Calculated properties

DFT (r2SCAN) gives the (0001) surface of PuS (plutonium monosulfide) (R3̄m) (terminated by half a layer of S over Pu) an outward relaxation of surface S atoms relative to the slab center of -0.16 Å.
DFT (r2SCAN) predicts that the (001) surface of ScPd₂In₄ intermetallic (P4/mmm) (terminated by half a layer of Pd over 2 In) has an outward relaxation of surface Pd atoms relative to the slab center of -0.68 Å.
DFT (r2SCAN) gives the (101) surface of ThCr2Si2-type SrPd₂Sb₂ (I4/mmm) (terminated by half a layer of Sr over Pd) an outward relaxation of surface Sr atoms relative to the slab center of -0.40 Å.
DFT (r2SCAN) predicts that the (111) surface of titanium rhodium boride (Ti₂Rh₆B) (Fm3̄m) (terminated by TiRh₃ over B) has an outward relaxation of surface Ti atoms relative to the slab center of -0.17 Å and an outward relaxation of surface Rh atoms relative to the slab center of -0.05 Å.
DFT (r2SCAN) predicts that the (110) surface of chalcopyrite silver aluminum selenide (terminated by Se over AgAl) has an outward relaxation of surface Se atoms relative to the slab center of 0.40 Å.
r²SCAN+U predicts that the (011) surface of Ce₂NCl₃ (Ibam) (terminated by Ce over Cl) has an outward relaxation of surface Ce atoms relative to the slab center of -0.53 Å.
DFT (r2SCAN) predicts that the (111) surface of BaCuO₂ (barium cuprate) (Cmcm) (terminated by half a layer of Cu over O) has an outward relaxation of surface Cu atoms relative to the slab center of -0.25 Å.
r²SCAN+rVV10 gives the (010) surface of C28H22CuN8O6 (P-1) (ending in H over O (out of CHO), H, half a plane of H, H, 2 N, C, CH (out of CHO) and O) an outward relaxation of surface H atoms relative to the slab center of 0.03 Å.
DFT (r2SCAN) gives the (010) surface of CaGa intermetallic (Cmcm) (terminated by Ca over Ga) an outward relaxation of surface Ca atoms relative to the slab center of -0.04 Å.
DFT (r2SCAN) gives the (100) surface of G-phase Ti₆Co₇Al₁₆ (terminated by half a layer of Co over Ti) an outward relaxation of surface Co atoms relative to the slab center of -0.41 Å.
DFT (r2SCAN) gives the (010) surface of ruthenium germanide (Ru₂Ge₃) (Pbcn) (terminated by 2 Ge over 2 Ru) an outward relaxation of surface Ge atoms relative to the slab center of -0.58 Å.
r²SCAN+rVV10 predicts that the (100) surface of AlSb (aluminum antimonide) (terminated by half a layer of Al over Sb) has an outward relaxation of surface Al atoms relative to the slab center of -1.65 Å.
DFT (r2SCAN) gives the (011) surface of Mg₂SiSe₄ (Pnma) (terminated by half a layer of MgSe₂ over Mg) an outward relaxation of surface Mg atoms relative to the slab center of -0.28 Å.
r²SCAN+rVV10 predicts that the (001) surface of C₄H₃KN₂O₄ (C2/c) (terminated by O over K) has an outward relaxation of surface O atoms relative to the slab center of -0.02 Å.
DFT (r2SCAN) predicts that the (10-10) surface of LaPt3Al2 (P6/mmm) (ending in half a plane of LaPt over Al) has an outward relaxation of surface La atoms relative to the slab center of 0.07 Å and an outward relaxation of surface Pt atoms relative to the slab center of -0.04 Å.
DFT (r2SCAN) predicts that the (001) surface of titanium copper silicide (TiCuSi) (Pnma) (terminated by Cu over Si) has an outward relaxation of surface Cu atoms relative to the slab center of -0.09 Å.